Calculations on monoclinic Mo2CuBa2F14 (space group #15) with r2SCAN+U yield a formation enthalpy of -3.08 eV per atom.

With DFT-r2SCAN, we obtain for tetragonal PdRhLaSb2 (space group #129) a DOS at E_F with SOC of 0.40 per eV per atom.

With DFT-r2SCAN, we obtain for trigonal ZnAu3Ag7 (space group #156) an Ag 4d partial density of states at the Fermi level per eV per Ag atom of 0.033, an Au 5d partial density of states at the Fermi level per eV per Au atom of 0.075 and a Zn 3d partial density of states at the Fermi level per eV per Zn atom of 0.003.

With DFT-r2SCAN, we obtain for Pd9CuBi2 (space group P4/mmm) an imaginary part of the dielectric constant due to interband transitions at 3 eV of 13 and an imaginary part of the dielectric constant due to interband transitions at 5 eV of 5.7.

With DFT-r2SCAN, we obtain for tetragonal Al3GaPd4La2 (space group #115) an EFG V_zz (La) of 3.84 ×10²¹ V/m², an EFG asymmetry parameter η at the La site of 0.26, a magnitude of C_Q(La) of 19.1 MHz, a frequency of the uppermost La NQR line of 4.07 MHz, an EFG V_zz (Ga) of -0.70 ×10²¹ V/m² and an EFG asymmetry parameter η at the Ga site of 0.00.

Calculations on monoclinic ZnNaCsH4 (space group #11) with DFT-r2SCAN yield a per-atom electron population of the occupied Cs(5p) states of 6.0, a Cs 5p-band center vs. VBM (occupied states) of -7.57 eV, a per-atom electron population of the occupied Zn(3d) states of 10, a Zn 3d-band center vs. VBM (occupied states) of -5.04 eV, a per-atom electron population of the occupied H(1s) states of 1.6 and a H 1s-band center vs. VBM (occupied states) of -1.43 eV.

Calculations on tetragonal PdLaPO (space group #129) with DFT-r2SCAN yield a mean net atomic charge of La from Bader analysis of 2.02 e, a mean net atomic charge of Pd from Bader analysis of -0.18 e, a mean net atomic charge of P from Bader analysis of -0.48 e and a mean net atomic charge of O from Bader analysis of -1.35 e.

Calculations on K2LiCaI5 (space group Cmc21) with r2SCAN+rVV10 yield a mean net atomic charge of K from Bader analysis of 0.84 e, a mean net atomic charge of Li from Bader analysis of 0.89 e, a mean net atomic charge of Ca from Bader analysis of 1.53 e and a mean net atomic charge of I from Bader analysis of -0.82 e.